- HfB2 [P6/mmm, No. 191], diffusion of interstitial Sn: optB86b-vdW on r2SCAN geometries (remark: not checked against measurements; may not be converged with the cell's size) formation energy of the highest transition state for Sn migration, referenced to bulk Sn 16.78 eV
- first transition state in the aqueous cleavage of the Si-N bond of Si(OH)3-NHSiH3 (a cluster model of silicon nitride) by water, 1 further explicit water, in pure water, associative path; at this point: Si-O forms and 2 H transfers: B3LYP-D4/C-PCM d(Si–N) for the bond to the leaving group 1.947 Å, imaginary-mode frequency ν_i (magnitude) 961 cm-1, d(Si–O) of the forming bond 1.999 Å, angle between the forming bond and the leaving-group bond 177 deg
- interstitial F in the Ru(10-11) subsurface, 1.5 F nm⁻², minimum-energy subsurface site no deeper than 2.15 Å: rev-vdW-DF2 vibrational wavenumber of F in the frozen host (lowest of its three modes) 267 cm-1, F vibrational frequency (second highest of three modes, frozen lattice) 518 cm-1, wavenumber ν̃ of the highest of three localised fluorine vibrations in a static lattice 586 cm-1
- cyclo[CCCH2CH2CCHCH2CH]_ad + O_ad → cyclo[CCCH2CH2CCCH2CH]_ad + OH_ad on the (100) surface of Ir: RPBE//rev-vdW-DF2 activation energy relative to the separately adsorbed reactants 1.30 eV
- amorphous SiO2 with 4.1 OH/nm², band of the antisymmetric deformation of CH3 bonded to C (3 modes per cell) at the reacting site before the step O-H* + (O)2Hf(NEtMe)2* → (O)3Hf(NEtMe)* + HNEtMe (earlier: Hf(NEtMe)4 binds at O-H and loses NEtMe as HNEtMe, then the grafted group loses NEtMe as HNEtMe to another O-H), computational cell 1.5 nm² in area: r2SCAN+rVV10 (remark: such values missed their lab check in r2SCAN+rVV10; one small patch, and a learned potential made the glass) ω_harm (intensity-weighted mean) 1485 cm-1, harmonic frequency with H replaced by D 1066 cm-1
- the reaction AlH3* → AlH2* + H* on Al-terminated NiAl(100): harmonic transition-state theory on r2SCAN+rVV10//rev-vdW-DF2 (remark: the same calculation in rev-vdW-DF2 missed its lab check on barriers) log10(k_f/s⁻¹) at 200 °C 8.5, log10(k_f/s⁻¹) at 300 °C 9.4, log10(k_f/s⁻¹) at 400 °C 10.1, log10 k_b (s⁻¹ per site, unit coverages) at 300 °C 8.6, log10 of the reaction probability per incident gas molecule at 300 °C 0.0
- cleavage of the Si-H bond of SiH(GeH3)2-H (a cluster model of SiGe) by HF2⁻ with NH4⁺ in aqueous solution, associative route in 1 M pre-associated etchant with 3 extra explicit solvent waters: ωB97M-V/SMD//B3LYP-D4 (remark: this method missed its lab check; the change with temperature is unreliable) ΔG‡(80 °C, largest rise from reactants or any earlier minimum) 92.6 kJ/mol, log10(k_Eyring/s⁻¹) per bond at 80 °C with 1 mol/L pre-associated etchant -0.8
- a-InGaZnO (In:Ga:Zn = 5:1:3), O atom (bonded to 1 Ga and 3 Zn; 3.18 Å from the defect) at an O vacancy (charge 0; the missing O was bonded to 2 In and 2 Zn; nearest metals Zn at 1.6 Å, Zn at 1.7 Å, In at 2.0 Å, In at 2.3 Å and Ga at 3.3 Å): r²SCAN (remark: such values missed their lab check; a learned potential made the glass; the structure isn't a minimum in HSE06) NQCC C_Q for ¹⁷O 2.93 MHz, asymmetry η_Q of the quadrupole coupling tensor 0.30
- zinc-blende SiGe [F-43m], Mn on Si's site, an ordered alloy, charge +1, spin 1, about Td symmetry, nucleus: Mn with 4 Ge at 2.51 Å, part of the defect and with the most spin: PBEsol on HSE06 geometries (remark: transition-metal guests' couplings missed their lab check; may be spin-contaminated; the orbital term is left out, and may be large) ⁵⁵Mn Fermi contact parameter -53.8 MHz, ⁵⁵Mn anisotropic hyperfine coupling b (A∥ = a + 2b) 0.00 MHz
- hexagonal InN, C-for-In substitution (C_In), charge state +1, C relaxed off-center: GGA-PBEsol (remark: from a small supercell, whose images affect the defect strongly) carbon–nitrogen separation (3 closest N atoms neighbouring C or its initial position) 1.41 Å, carbon–nitrogen separation for the 4th closest N in the combined coordination environment of C and its unrelaxed site 3.03 Å
- the aqueous conversion of [Ge(C4H5O5)(OH)3] (tetrahedral, singlet, ligand bound by 1 alcohol O, protonated at carboxyl O ×2) to [Ge(C4H4O5)(OH)2(H2O)] (trigonal bipyramidal, singlet, ligand bound by 1 alcohol O and 1 carboxyl O, protonated at carboxyl O), balanced by liquid water; ligand, in any protonation state: L-malate: ωB97M-V/SMD//B3LYP-D4 with no outer waters (remark: not checked against measurements) ΔG⦵ at 25 °C -6.5 kJ/mol
- θ-TaN(0001), with a full layer of NH in the places of the next N, O atom (in ClMoO2; bonded to Mo; accepting 2 H bonds from N; one of 2 alike) of the adsorbed product of the step N-H* + MoO2Cl2 → N-MoO2Cl* + HCl, adsorbed at a surface density of 1.12 × 10¹⁴ per cm²: RPBE ΔSCF on r2SCAN+rVV10 geometries (remark: its lab check passed, but had no case like this; an idealized termination; the program warned about the relaxation's electronic state; the slab is probably too thin, so it may be 0.4 eV off; the product may have lower forms) E_B(O 1s) (E_F = 0, calibrated to one experimental line) 529.87 eV
- amorphous In-Zn-O with In:Zn = 1:2, Zn atom (with a share of the trapped electrons; neighbours O at 1.92, 2.03 and 2.09 Å; nearest metal Zn at 2.58 Å; 1.6 Å from the defect) at an O vacancy (charge 0; the missing O was bonded to 3 In and 2 Zn; nearest metals Zn at 1.6 Å, In at 1.9 Å, In at 2.4 Å, Zn at 2.4 Å and In at 2.7 Å): HSE06 on r2SCAN geometries (remark: such values missed their lab check; a learned potential made the glass; includes a lasting rearrangement of the glass; the sign means little, as η is near 1) ⁶⁷Zn quadrupole coupling constant (C_Q) -14.3 MHz, asymmetry η_Q of the quadrupole coupling tensor 0.91
- clean wz-ZnO(10-10) surface, ordered monolayer of the thiol C12H10S (R-SH → RS* + H*, R = biphenyl-4-yl, H* on a surface anion), molecular coverage 3.98 nm⁻², 2 per periodic cell: r2SCAN+rVV10 on rev-vdW-DF2 geometries (remark: this kind of calculation missed its lab check; such changes were mostly too negative) work function change upon coating (vacuum level shift, no band bending) -0.45 eV
- decomposition of surface-bound RhH(PF3)4 to surface-bound Rh(PF3)4 and H on Rh(111) with 5.7 coadsorbed CO per nm², slab area 1.57 × 10⁻¹⁴ cm² per cell: harmonic transition-state theory on optB88-vdW//rev-vdW-DF2 (remark: the same calculation in rev-vdW-DF2 missed its lab check on clean surfaces' barriers; may be too fast, as any rise to the separated fragments isn't counted) log10(k_f/s⁻¹) at 200 °C 10.9, log10(k_f/s⁻¹) at 300 °C 11.3, log10(k_f/s⁻¹) at 400 °C 11.5
- a shorted capacitor of polar (Pca21) Hf0.5Zr0.5O2 (111) between Pt(111) electrodes, 6 cation planes thick, ordered alloy, fcc Pt strained to fit the film, abrupt single-domain model, polarization counted from cubic fluorite, polarized from bottom to top, with one O vacancy just above cation plane 4 from the bottom (by its place in the cubic fluorite), on a site that is fourfold in the bulk, one per 45 Å², neutral cell: PBEsol on r2SCAN+rVV10 geometries (remark: not checked against measurements; an electrode reconstructed; includes a change in the film far from the defect) energy of vacancy formation (uncorrected, O2 reservoir at 0 K) 5.69 eV
- net reaction WCl6 (gas) + 2 (CH3)2NNH2 (gas) ⟶ W (solid) + 2 CH3NCH2 (gas) + N2 (gas) + 6 HCl (gas): RPBE//rev-vdW-DF2 (remark: this method missed its lab check, putting depositions too far uphill) electronic reaction energy ΔE_r 1.17 eV, free energy change of the reaction at 200 °C, 1 bar of each gas -3.87 eV, free energy change of the reaction at 300 °C, 1 bar of each gas -4.75 eV, free energy change of the reaction at 400 °C, 1 bar of each gas -5.63 eV
- gas-phase dissociation LaCl2(OEt)⁻ → LaCl(OEt)⁻ + Cl: ωB97M-V//ωB97X-D3(BJ) (remark: not checked against measurements) energy change on dissociation at 0 K 5.40 eV
- a-InGaZnO (In:Ga:Zn = 1:3:6), Ga atom (bonded to 4 O; 2.40 Å from the defect) at interstitial H (charge -1; as a hydroxyl; nearest metals Zn at 2.4 Å, Ga at 2.4 Å, Zn at 2.5 Å, Zn at 2.6 Å and Ga at 2.6 Å): LAK on r2SCAN geometries (remark: such values missed their lab check; a learned potential made the glass; metals trap two of the electrons, and in HSE06 such forms are almost never as stable as charge +1; includes a lasting rearrangement of the glass) ⁷¹Ga quadrupolar coupling constant C_Q -13.3 MHz
- hafnon (HfSiO4), vacancy–N defect pair (Va_O–N_O), most favourable atomic arrangement for each defect charge: HSE (remark: not checked against measurements) change in defect formation energy at -1.5% volumetric strain under hydrostatic deformation, charge state +1, Fermi level at the VBM 50 meV, change in defect formation energy at +1.5% volumetric strain under hydrostatic deformation, charge state +1, Fermi level at the VBM -63 meV, strain-induced shift in formation energy under -2% in-plane biaxial strain on (001), q = +1, E_F = E_VBM 71 meV, strain-induced shift in formation energy under +2% in-plane biaxial strain on (001), q = +1, E_F = E_VBM -138 meV, formation enthalpy change of the defect in charge state +1 with uniaxial loading along [100] to -1% strain, preferred orientation, Fermi energy at the valence-band edge -38 meV, formation enthalpy change of the defect in charge state +1 with uniaxial loading along [100] to +1% strain, preferred orientation, Fermi energy at the valence-band edge -101 meV
- metathesis reaction AlH(CH3)2 + SiH(CH3)3 → AlH2(CH3) + Si(CH3)4 in the gas phase: ωB97X-D3(BJ) entropy of reaction at 298 K and 1 bar -23.7 J/(mol K), ΔZPVE from reactants to products -1.6 kJ/mol
- clean (-111)-oriented monoclinic HfO2 surface, F atom (in CF; bonded to C) of reacted CF2 (split into CF (on Hf and O) and F (on Hf)), adsorbed at a surface density of 0.76 × 10¹⁴ per cm²: PBEsol ΔSCF on r2SCAN+rVV10 geometries (remark: its lab check passed, but had no case like this; other products may be lower) F 1s binding energy (referenced to the vacuum level of the adsorbate-free surface, calibrated to one measured line) 692.21 eV
- (110)-oriented MgF2 surface, ligand transfer F* + Al(C2H5)3 → C2H5* + AlF(C2H5)2, which hands C2H5 to a top Mg atom (originally bonded to 5 F), periodic surface cell, 1.58 nm² in area: r2SCAN+rVV10 interatomic C-Mg distance in the activated complex (bond made by the reaction) 2.21 Å, interatomic Al-F distance in the activated complex (bond made by the reaction) 1.89 Å, r(Al-C) at the TS, bond broken 2.77 Å, F-Mg interatomic distance at the saddle point, shorter of two bonds the reaction breaks 1.98 Å, F-Mg distance at the transition state, a bond that the reaction breaks, longer of two 2.10 Å, ν_imag of the transition state (lower bound) 129 cm-1
- amorphous In-Ga-O with In:Ga = 1:1, O atom (bonded to 3 In and 1 Ga at 1.84 to 2.32 Å), melt-quench model no. 7, without defects: r2SCAN with semicore states (remark: such values missed their lab check; a learned potential made the glass) NQCC C_Q for ¹⁷O -2.00 MHz
- gas-phase reaction Mo(OH)F5 + H2O → Mo(OH)2F4 + HF: ωB97M-V//ωB97X-D3(BJ) Eckart tunnelling factor κ at 100 °C for the highest TS 1.2, Eckart tunnelling factor κ at 200 °C for the highest TS 1.1, Eckart tunnelling factor κ at 300 °C for the highest TS 1.1, Eckart tunnelling factor κ at 400 °C for the highest TS 1
- bare (10-10) surface of GaN, etch step *NH2 + *NH → *N + NH3(g) (NH3 forming from NH2 and a neighbouring NH; once the site has reacted with 3 HBr), simulation box with 0.99 nm² in-plane area: r2SCAN+rVV10 change in surface-normal dipole per cell at the TS vs. the pre-reaction surface (outward positive) -0.11 e Å, vacuum-aligned highest occupied level of the product slab, free of gaseous products -6.87 eV, position of the slab's lowest empty electronic level after the step and loss of any gaseous product (vacuum level set to zero) -5.13 eV, change in perpendicular dipole moment per cell from the starting surface to the end of the step (positive towards the vacuum, any evolved gas removed) -0.11 e Å
- pre-reaction complex of the gas-phase oxidative addition IrCl(CO)2 + CH3CH2I → Ir(C2H5)ClI(CO)2, total electron spin 0: ωB97X-D3(BJ) interatomic distance R(C-I) for the bond cleaved during the reaction 2.13 Å, C-I Mayer bond order (bond broken by the reaction) 0.99, Ir–C distance (bond formed in the reaction) 3.80 Å, iridium-carbon bond order from Mayer analysis for the bond that the reaction forms 0.00, Ir–I distance (bond formed in the reaction) 2.66 Å, iridium-iodine bond order from Mayer analysis for the bond that the reaction forms 0.49
- Mo3Al [Pm-3n, No. 223], Cd-for-Mo substitution (Cd_Mo): RPBE on r2SCAN geometries (remark: not checked against measurements) heat of solution of cadmium (references: bulk Cd and bulk Mo) 2.63 eV
- H-terminated Si(110) (one H per surface Si atom), etch step (*Si)(*SiH)SiCl2 + HCl(g) → (*Si)SiCl3 + *SiH2 (HCl breaking the Si-Si chain bond; once the site has reacted with 1 HCl), simulation box with 1.25 nm² in-plane area: HSE06-D3(BJ)//r2SCAN+rVV10 with a CCSD(T) cluster correction (remark: r2SCAN+rVV10 missed its lab check on barriers) E(TS) − E(adsorbed reactants) 1.99 eV
- rutile SnO2 [P42/mnm], Zn on Sn's site, net spin 3 μB at charge +1 and 2 μB at charge 0: DD-r2SCAN + one-dimensional multiphonon theory with HSE06 coupling (remark: the same atoms are lower as another defect; the carrier changes its orbital on the way; from an extrapolated curve; other routes probably dominate; such values missed their lab check badly, and real capture can be far faster) direct multiphonon-emission cross section for conduction-band electron capture at 300 K, q = +1 3.1e-21 cm²
- Ga2O3 in the amorphous state, O atom (bonded to 4 Ga; 2.47 Å from the defect) at an O vacancy with one H 2.9 Å away (charge -1; as H on metal; the missing O was bonded to 3 Ga; the metals nearest to the vacant site are Ga at 1.3 Å, Ga at 1.6 Å, Ga at 2.6 Å, Ga at 3.5 Å and Ga at 3.5 Å): r²SCAN (remark: such values missed their lab check; a learned potential made the glass; metals trap two of the electrons) NQCC C_Q for ¹⁷O -1.80 MHz, asymmetry η_Q of the quadrupole coupling tensor 0.78
- Si_db + O (site back-bonded to three Si) near the interface of a Si2N2O film on a Si(001) substrate, 1.0 Å deep in Si, measured from interface 2: HISS (remark: one site in one model; shallow levels aren't counted; a lower structure may be missing; the passivant also bonds to other atoms) stable defect charge state q from VBM to CBM of Si -1 e